We ran transition-state theory on ωB97M(2)//PBE0-D3(BJ) on the gas-phase reaction TiCl4 + NH3 → TiCl3(NH2) + HCl (remark: not checked against measurements; the barrier from the reactants' complex may be much higher) and found that its lg(k′/s⁻¹) at 200 °C and 100 Pa coreactant partial pressure, pseudo-first-order is -6.5, its lg(k′/s⁻¹) at 300 °C and 100 Pa coreactant partial pressure, pseudo-first-order is -4.8 and its lg(k′/s⁻¹) at 400 °C and 100 Pa coreactant partial pressure, pseudo-first-order is -3.5. When the gas-phase reaction VBr4 + H2O → VBr3(OH) + HBr is calculated with transition-state theory on ωB97M(2)//PBE0-D3(BJ) (remark: not checked against measurements; the barrier from the reactants' complex may be much higher), the lg(k′/s⁻¹) at 200 °C and 100 Pa coreactant partial pressure, pseudo-first-order is -3.6, the lg(k′/s⁻¹) at 300 °C and 100 Pa coreactant partial pressure, pseudo-first-order is -2.4 and the lg(k′/s⁻¹) at 400 °C and 100 Pa coreactant partial pressure, pseudo-first-order is -1.6. When the gas-phase reaction PH2(tBu) + HF → PH2F + isobutane is calculated with transition-state theory on CCSD(T)//PBE0-D3(BJ) (remark: not checked against measurements; the barrier from the reactants' complex may be much higher), the lg(k′/s⁻¹) at 200 °C and 100 Pa coreactant partial pressure, pseudo-first-order is -27.2, the lg(k′/s⁻¹) at 300 °C and 100 Pa coreactant partial pressure, pseudo-first-order is -21.9 and the lg(k′/s⁻¹) at 400 °C and 100 Pa coreactant partial pressure, pseudo-first-order is -18.2. We ran transition-state theory on ωB97M(2)//PBE0-D3(BJ) on the gas-phase reaction In(Me-amd) + H2O → In(OH) + HMe-amd (Me-amd: N,N'-dimethylacetamidinato) (remark: not checked against measurements; the saddle lies below the separated products; the reactants first form a complex; the barrier from the reactants' complex may be much higher) and found that its lg(k′/s⁻¹) at 200 °C and 100 Pa coreactant partial pressure, pseudo-first-order is 3.9, its lg(k′/s⁻¹) at 300 °C and 100 Pa coreactant partial pressure, pseudo-first-order is 3.6 and its lg(k′/s⁻¹) at 400 °C and 100 Pa coreactant partial pressure, pseudo-first-order is 3.4. When the gas-phase reaction Si(OMe)4 + HF → SiF(OMe)3 + MeOH is calculated with transition-state theory on r2SCAN-D4//PBE0-D3(BJ) (remark: not checked against measurements; the barrier from the reactants' complex may be much higher), the lg(k′/s⁻¹) at 200 °C and 100 Pa coreactant partial pressure, pseudo-first-order is -2.4, the lg(k′/s⁻¹) at 300 °C and 100 Pa coreactant partial pressure, pseudo-first-order is -1.5 and the lg(k′/s⁻¹) at 400 °C and 100 Pa coreactant partial pressure, pseudo-first-order is -0.9. When the gas-phase reaction SnCp2 + H2O → SnCp(OH) + CpH is calculated with transition-state theory on CCSD(T)//PBE0-D3(BJ) (remark: not checked against measurements; the barrier from the reactants' complex may be much higher), the lg(k′/s⁻¹) at 200 °C and 100 Pa coreactant partial pressure, pseudo-first-order is -3.6, the lg(k′/s⁻¹) at 300 °C and 100 Pa coreactant partial pressure, pseudo-first-order is -2.5 and the lg(k′/s⁻¹) at 400 °C and 100 Pa coreactant partial pressure, pseudo-first-order is -1.7. When the gas-phase reaction Zr(OMe)4 + H2S → Zr(OMe)3(SH) + MeOH is calculated with transition-state theory on ωB97M-V//PBE0-D3(BJ) (remark: not checked against measurements; the saddle lies below the separated products; the barrier from the reactants' complex may be much higher), the lg(k′/s⁻¹) at 200 °C and 100 Pa coreactant partial pressure, pseudo-first-order is 1.0, the lg(k′/s⁻¹) at 300 °C and 100 Pa coreactant partial pressure, pseudo-first-order is 1.4 and the lg(k′/s⁻¹) at 400 °C and 100 Pa coreactant partial pressure, pseudo-first-order is 1.7. We ran transition-state theory on r2SCAN-D4//PBE0-D3(BJ) on the gas-phase reaction SbI3 + H2O → SbI2(OH) + HI (remark: not checked against measurements; the saddle lies below the separated products; the barrier from the reactants' complex may be much higher) and found that its lg(k′/s⁻¹) at 200 °C and 100 Pa coreactant partial pressure, pseudo-first-order is -2.9, its lg(k′/s⁻¹) at 300 °C and 100 Pa coreactant partial pressure, pseudo-first-order is -1.9 and its lg(k′/s⁻¹) at 400 °C and 100 Pa coreactant partial pressure, pseudo-first-order is -1.2. When the gas-phase reaction HfEt4 + H2S → HfEt3(SH) + C2H6 is calculated with transition-state theory on ωB97M(2)//PBE0-D3(BJ) (remark: not checked against measurements; the barrier from the reactants' complex may be much higher), the lg(k′/s⁻¹) at 200 °C and 100 Pa coreactant partial pressure, pseudo-first-order is 0.3, the lg(k′/s⁻¹) at 300 °C and 100 Pa coreactant partial pressure, pseudo-first-order is 0.5 and the lg(k′/s⁻¹) at 400 °C and 100 Pa coreactant partial pressure, pseudo-first-order is 0.7. We ran transition-state theory on ωB97M(2)//PBE0-D3(BJ) on the gas-phase reaction Sb(NEt2)3 + H2O → Sb(NEt2)2(OH) + HNEt2 (remark: not checked against measurements; the barrier from the reactants' complex may be much higher) and found that its lg(k′/s⁻¹) at 200 °C and 100 Pa coreactant partial pressure, pseudo-first-order is -1.0, its lg(k′/s⁻¹) at 300 °C and 100 Pa coreactant partial pressure, pseudo-first-order is -0.4 and its lg(k′/s⁻¹) at 400 °C and 100 Pa coreactant partial pressure, pseudo-first-order is 0.0. We ran transition-state theory on ωB97M(2)//PBE0-D3(BJ) on the gas-phase reaction SiH3Me + NH3 → SiH2Me(NH2) + H2 (remark: not checked against measurements; the barrier from the reactants' complex may be much higher) and found that its lg(k′/s⁻¹) at 200 °C and 100 Pa coreactant partial pressure, pseudo-first-order is -16.3, its lg(k′/s⁻¹) at 300 °C and 100 Pa coreactant partial pressure, pseudo-first-order is -12.9 and its lg(k′/s⁻¹) at 400 °C and 100 Pa coreactant partial pressure, pseudo-first-order is -10.4. We ran transition-state theory on ωB97M(2)//PBE0-D3(BJ) on the gas-phase reaction SiMe2Cl2 + HF → SiMeFCl2 + CH4 (remark: not checked against measurements; the barrier from the reactants' complex may be much higher) and found that its lg(k′/s⁻¹) at 200 °C and 100 Pa coreactant partial pressure, pseudo-first-order is -15.2, its lg(k′/s⁻¹) at 300 °C and 100 Pa coreactant partial pressure, pseudo-first-order is -12.1 and its lg(k′/s⁻¹) at 400 °C and 100 Pa coreactant partial pressure, pseudo-first-order is -9.9.